Calculated properties

Calculations on Y2CuAuO4 (P-6m2) with r2SCAN yield a distance to the next valence band of 0.15 eV. Calculations on Mg2PSe (R3m) with r2SCAN yield a distance to the next valence band of 0.00 eV. With r2SCAN, we obtain for Li4Y3InS8 (R-3m) a distance to the next valence band of 0.01 eV. Calculations on orthorhombic sodium mercury sulfide (Na2Hg3S4) (Pbca, orthorhombic) with r2SCAN yield a distance to the next valence band of 0.00 eV. Calculations on CsSr2Nb3O10 (P4/mmm) with r2SCAN yield a distance to the next valence band of 0.00 eV. Calculations on Al2O3 (Pbca) with r2SCAN yield a distance to the next valence band of 0.00 eV. Calculations on orthorhombic Ag7S2ClF2 (Imm2, orthorhombic) with r2SCAN yield a distance to the next valence band of 0.01 eV. With r2SCAN, we obtain for K2GeF6 (P63mc) a distance to the next valence band of 0.00 eV.